Simulation summary

Calculations on an O atom (bonded to 1 In, 1 Ga and 1 Zn; 3.68 Å from the defect) at interstitial H (charge +1; as a hydroxyl; nearest metals Zn at 2.3 Å, Ga at 2.5 Å, Zn at 2.5 Å, In at 2.6 Å and Zn at 2.9 Å) in amorphous In-Ga-Zn oxide (In:Ga:Zn = 1:1:4) with r²SCAN (remark: such values missed their lab check; a learned potential made the glass; includes a lasting rearrangement of the glass) yield a ¹⁷O QCC (C_Q) of 5.04 MHz and an electric-field-gradient (EFG) asymmetry η of 0.82. With HSE06 on r2SCAN geometries, we obtain for an O atom (bonded to 2 In and 2 Ga; 3.04 Å from the defect) at interstitial H (charge -1; as H on metal; nearest metals Ga at 1.6 Å, Zn at 1.8 Å, Zn at 2.5 Å, Ga at 2.6 Å and Zn at 2.7 Å) in amorphous InGaZnO4 quenched at 3 K/ps (remark: such values missed their lab check; a learned potential made the glass; usually not the lowest form at this charge; the sign means little, as η is near 1) a ¹⁷O QCC (C_Q) of -4.58 MHz. With LAK on r2SCAN geometries, we obtain for an O atom (bonded to 2 Ga and 1 Zn; 3.82 Å from the defect) at an O vacancy holding two H (charge +2; as one H on metal and a hydroxyl; the missing O was bonded to 2 Ga and 1 Zn; nearest metals Ga at 1.8 Å, Ga at 1.9 Å, Zn at 2.3 Å, Zn at 2.7 Å and Zn at 3.6 Å) in a-GaZnO (Ga:Zn = 1:2) (remark: such values missed their lab check; a learned potential made the glass) a ¹⁷O QCC (C_Q) of 5.36 MHz. With r²SCAN, we obtain for an O atom (bonded to 1 In and 2 Zn; 1.75 Å from the defect) at interstitial H (charge +1; as a hydroxyl; nearest metals Zn at 2.5 Å, In at 2.6 Å, Zn at 2.6 Å, Zn at 2.6 Å and Zn at 2.6 Å) in a-InZnO (In:Zn = 1:3) (remark: such values missed their lab check; a learned potential made the glass) a ¹⁷O QCC (C_Q) of 2.95 MHz and an electric-field-gradient (EFG) asymmetry η of 0.54. With r²SCAN, we obtain for an O atom (bonded to 3 Ga; 2.85 Å from the defect) at an O vacancy (charge 0; the missing O was bonded to 3 Ga; nearest metals Ga at 1.5 Å, Ga at 1.6 Å, Ga at 2.5 Å, Ga at 3.3 Å and Ga at 3.3 Å) in amorphous Ga2O3 (a-Ga2O3) (remark: such values missed their lab check; a learned potential made the glass) a ¹⁷O QCC (C_Q) of 4.92 MHz and an electric-field-gradient (EFG) asymmetry η of 0.46. With r²SCAN, we obtain for an O atom (bonded to 1 In and 2 Ga at 1.81 to 2.14 Å) in a-InGaO (In:Ga = 3:1) (no defects, quench #3) (remark: such values missed their lab check; a learned potential made the glass) a ¹⁷O QCC (C_Q) of 4.05 MHz and an electric-field-gradient (EFG) asymmetry η of 0.82. With LAK on r2SCAN geometries, we obtain for an O atom (bonded to 2 In, 1 Ga and 1 Zn; 2.50 Å from the defect) at an O vacancy holding one H (charge -1; as H on metal; the missing O was bonded to 3 In and 1 Zn; nearest metals In at 2.2 Å, In at 2.2 Å, Zn at 2.3 Å, In at 2.3 Å and Ga at 3.2 Å) in a-InGaZnO (In:Ga:Zn = 4:2:3) (remark: such values missed their lab check; a learned potential made the glass; it may ionize in a larger cell; metals trap two of the electrons, and in HSE06 such forms are almost never as stable as charge +1) a ¹⁷O QCC (C_Q) of -2.44 MHz. Calculations on an O atom (bonded to 2 Ga and 2 Zn; 2.53 Å from the defect) at an O vacancy holding two H (charge 0; as two H on metals; the missing O was bonded to 2 Ga and 2 Zn; nearest metals Ga at 1.9 Å, Zn at 2.3 Å, Zn at 2.7 Å, Zn at 3.0 Å and Ga at 3.0 Å) in a-GaZnO (Ga:Zn = 1:1) with LAK on r2SCAN geometries (remark: such values missed their lab check; a learned potential made the glass) yield a ¹⁷O QCC (C_Q) of -3.37 MHz. Calculations on an O atom (bonded to 4 In at 2.15 to 2.37 Å) in amorphous In2O3 (a-In2O3) (no defects, quench #4) with r²SCAN (remark: such values missed their lab check; a learned potential made the glass) yield a ¹⁷O QCC (C_Q) of -1.64 MHz and an electric-field-gradient (EFG) asymmetry η of 0.86. With r²SCAN, we obtain for an O atom (bonded to 4 In at 2.13 to 2.34 Å) in a-InGaZnO (In:Ga:Zn = 2:2:1) (no defects, quench #7) (remark: such values missed their lab check; a learned potential made the glass) a ¹⁷O QCC (C_Q) of -2.68 MHz and an electric-field-gradient (EFG) asymmetry η of 0.50. Calculations on an O atom (bonded to 2 Ga and 1 Zn at 1.84 to 1.93 Å) in a-GaZnO (Ga:Zn = 5:1) (no defects, quench #1) with LAK on r2SCAN geometries (remark: such values missed their lab check; a learned potential made the glass) yield a ¹⁷O QCC (C_Q) of 4.92 MHz. Calculations on an O atom (bonded to 3 In and 1 Zn; 3.10 Å from the defect) at an O vacancy holding one H (charge +1; as H on metal; the missing O was bonded to 2 In, 1 Ga and 1 Zn; nearest metals In at 2.1 Å, Zn at 2.2 Å, In at 2.2 Å, Ga at 2.5 Å and Zn at 3.0 Å) in a-InGaZnO (In:Ga:Zn = 2:1:1) with LAK on r2SCAN geometries (remark: such values missed their lab check; a learned potential made the glass; the sign means little, as η is near 1) yield a ¹⁷O QCC (C_Q) of 1.74 MHz. Calculations on an O atom (bonded to 2 In and 2 Ga; 3.30 Å from the defect) at interstitial H (charge -1; as a hydroxyl; nearest metals Ga at 2.5 Å, In at 2.5 Å, Ga at 2.6 Å, Ga at 3.0 Å and Ga at 3.0 Å) in a-InGaZnO (In:Ga:Zn = 2:3:1) with HSE06 on r2SCAN geometries (remark: such values missed their lab check; a learned potential made the glass; it may ionize in a larger cell; metals trap two of the electrons, and in HSE06 such forms are almost never as stable as charge +1) yield a ¹⁷O QCC (C_Q) of 3.83 MHz. With LAK on r2SCAN geometries, we obtain for an O atom (bonded to 2 In and 2 Ga; 3.76 Å from the defect) at interstitial H (charge +1; as a hydroxyl; nearest metals In at 2.6 Å, Ga at 2.6 Å, In at 2.8 Å, In at 3.1 Å and In at 3.1 Å) in a-InGaZnO (In:Ga:Zn = 3:2:1) (remark: such values missed their lab check; a learned potential made the glass; includes a lasting rearrangement of the glass) a ¹⁷O QCC (C_Q) of 1.88 MHz. With r²SCAN, we obtain for an O atom (bonded to 1 In, 2 Ga and 1 Zn; 2.69 Å from the defect) at interstitial H (charge -1; as H on metal; nearest metals Ga at 1.6 Å, Ga at 2.5 Å, In at 2.7 Å, Ga at 2.9 Å and Ga at 3.4 Å) in a-InGaZnO (In:Ga:Zn = 1:4:1) (remark: such values missed their lab check; a learned potential made the glass; usually not the lowest form at this charge) a ¹⁷O QCC (C_Q) of 5.12 MHz and an electric-field-gradient (EFG) asymmetry η of 0.10. Calculations on an O atom (bonded to 2 Ga and 1 Zn; 3.02 Å from the defect) at an O vacancy holding two H (charge +2; as one H on metal and a hydroxyl; the missing O was bonded to 1 Ga and 3 Zn; nearest metals Ga at 1.7 Å, Zn at 2.1 Å, Zn at 2.2 Å, Zn at 2.7 Å and Ga at 3.0 Å) in a-InGaZnO (In:Ga:Zn = 1:3:2) with r²SCAN (remark: such values missed their lab check; a learned potential made the glass; includes a lasting rearrangement of the glass) yield a ¹⁷O QCC (C_Q) of 5.70 MHz and an electric-field-gradient (EFG) asymmetry η of 0.22. With HSE06 on r2SCAN geometries, we obtain for an O atom (bonded to 4 In at 2.14 to 2.21 Å) in a-InGaZnO (In:Ga:Zn = 3:1:1) (no defects, quench #4) (remark: such values missed their lab check; a learned potential made the glass) a ¹⁷O QCC (C_Q) of 2.24 MHz. With LAK on r2SCAN geometries, we obtain for an O atom (bonded to 2 In and 1 Ga; 2.54 Å from the defect) at interstitial H (charge -1; as H on metal; nearest metals Ga at 1.7 Å, In at 1.9 Å, In at 3.0 Å, Ga at 3.0 Å and In at 3.2 Å) in amorphous In-Ga-Zn oxide (In:Ga:Zn = 2:1:2) (remark: such values missed their lab check; a learned potential made the glass; usually not the lowest form at this charge) a ¹⁷O QCC (C_Q) of 3.41 MHz. With r²SCAN, we obtain for an O atom (bonded to 1 In and 3 Ga at 1.95 to 2.27 Å) in amorphous In-Ga oxide (In:Ga = 2:1) (defect-free, quenched sample 2) (remark: such values missed their lab check; a learned potential made the glass) a ¹⁷O QCC (C_Q) of -2.47 MHz and an electric-field-gradient (EFG) asymmetry η of 0.85. Calculations on an O atom (bonded to 1 In and 2 Zn; 3.48 Å from the defect) at an O vacancy (charge +2; the missing O was bonded to 1 In and 3 Zn; nearest metals Zn at 2.0 Å, Zn at 2.2 Å, Zn at 2.5 Å, In at 2.6 Å and Zn at 3.4 Å) in amorphous In-Zn oxide (In:Zn = 1:1) with r²SCAN (remark: such values missed their lab check; a learned potential made the glass) yield a ¹⁷O QCC (C_Q) of 3.57 MHz and an electric-field-gradient (EFG) asymmetry η of 0.82. With LAK on r2SCAN geometries, we obtain for an O atom (bonded to 1 In and 3 Zn; to 2 In and 3 Zn without the defect; 3.09 Å from the defect) at an O vacancy (charge 0; the missing O was bonded to 3 In; nearest metals In at 1.8 Å, In at 1.9 Å, In at 2.3 Å, Zn at 3.1 Å and Zn at 3.2 Å) in amorphous In-Zn oxide (In:Zn = 1:5) (remark: such values missed their lab check; a learned potential made the glass) a ¹⁷O QCC (C_Q) of 3.77 MHz. Calculations on an O atom (bonded to 1 In and 3 Zn at 1.95 to 2.22 Å) in amorphous In-Zn oxide (In:Zn = 1:2) (defect-free, quenched sample 1) with LAK on r2SCAN geometries (remark: such values missed their lab check; a learned potential made the glass) yield a ¹⁷O QCC (C_Q) of 2.03 MHz. With HSE06 on r2SCAN geometries, we obtain for an O atom (bonded to 1 In and 2 Ga; 3.60 Å from the defect) at an O vacancy (charge 0; the missing O was bonded to 2 In and 1 Ga; nearest metals Ga at 1.5 Å, In at 1.7 Å, In at 2.7 Å, Ga at 3.1 Å and Ga at 3.2 Å) in a-InGaO (In:Ga = 1:1) (remark: such values missed their lab check; a learned potential made the glass) a ¹⁷O QCC (C_Q) of 5.01 MHz. With r²SCAN, we obtain for an O atom (of a hydroxyl; neighbours Zn at 2.00 Å (which has 3 O), Zn at 2.11 Å (4 O), Zn at 2.16 Å (5 O); H at 0.991 Å; 0.99 Å from the defect) at interstitial H (charge -1; as a hydroxyl; nearest metals Zn at 2.3 Å, Zn at 2.6 Å, Zn at 2.6 Å, In at 2.7 Å and Ga at 3.0 Å) in amorphous In-Ga-Zn oxide (In:Ga:Zn = 5:1:3) (remark: such values missed their lab check; a learned potential made the glass; it may ionize in a larger cell; metals trap two of the electrons, and in HSE06 such forms are almost never as stable as charge +1) a ¹⁷O QCC (C_Q) of -4.68 MHz and an electric-field-gradient (EFG) asymmetry η of 0.32. Calculations on an O atom (bonded to 3 In and 1 Zn; 3.92 Å from the defect) at interstitial H (charge -1; as H on metal; nearest metals In at 1.9 Å, In at 1.9 Å, Zn at 2.8 Å, Zn at 2.9 Å and In at 3.1 Å) in a-InZnO (In:Zn = 5:1) with LAK on r2SCAN geometries (remark: such values missed their lab check; a learned potential made the glass; usually not the lowest form at this charge; includes a lasting rearrangement of the glass; the sign means little, as η is near 1) yield a ¹⁷O QCC (C_Q) of -1.30 MHz. With HSE06 on r2SCAN geometries, we obtain for an O atom (bonded to 1 In and 3 Zn; 2.43 Å from the defect) at an O vacancy holding one H (charge -1; as H on metal; the missing O was bonded to 2 In and 2 Zn; nearest metals Zn at 1.6 Å, In at 1.9 Å, Zn at 2.3 Å, In at 2.8 Å and Zn at 3.5 Å) in a-InGaZnO (In:Ga:Zn = 1:1:2) (remark: such values missed their lab check; a learned potential made the glass; metals trap two of the electrons, and in HSE06 such forms are almost never as stable as charge +1) a ¹⁷O QCC (C_Q) of -1.35 MHz. With LAK on r2SCAN geometries, we obtain for an O atom (bonded to 1 In and 2 Ga; 3.96 Å from the defect) at interstitial H (charge -1; as a hydroxyl; nearest metals In at 2.5 Å, In at 2.6 Å, In at 2.6 Å, Ga at 2.9 Å and In at 3.0 Å) in a-InGaZnO (In:Ga:Zn = 1:2:1) (remark: such values missed their lab check; a learned potential made the glass; it may ionize in a larger cell; metals trap two of the electrons, and in HSE06 such forms are almost never as stable as charge +1; includes a lasting rearrangement of the glass) a ¹⁷O QCC (C_Q) of 4.10 MHz. Calculations on an O atom (bonded to 2 In and 1 Ga; 2.84 Å from the defect) at interstitial H (charge -1; as a hydroxyl; nearest metals In at 2.4 Å, Zn at 2.6 Å, In at 2.8 Å, In at 2.8 Å and In at 3.1 Å) in a-InGaZnO (In:Ga:Zn = 4:1:1) with LAK on r2SCAN geometries (remark: such values missed their lab check; a learned potential made the glass; metals trap two of the electrons, and in HSE06 such forms are almost never as stable as charge +1; includes a lasting rearrangement of the glass) yield a ¹⁷O QCC (C_Q) of 5.30 MHz. Calculations on an O atom (bonded to 3 In; 3.24 Å from the defect) at interstitial H (charge +1; as a hydroxyl; nearest metals In at 2.6 Å, In at 2.7 Å, In at 2.8 Å, Ga at 3.0 Å and In at 3.2 Å) in amorphous In-Ga-Zn oxide (In:Ga:Zn = 10:1:1) with HSE06 on r2SCAN geometries (remark: such values missed their lab check; a learned potential made the glass) yield a ¹⁷O QCC (C_Q) of 6.56 MHz. Calculations on an O atom (bonded to 2 Ga and 1 Zn at 1.81 to 2.05 Å) in a-GaZnO (Ga:Zn = 2:1) (no defects, quench #2) with HSE06 on r2SCAN geometries (remark: such values missed their lab check; a learned potential made the glass) yield a ¹⁷O QCC (C_Q) of -5.32 MHz.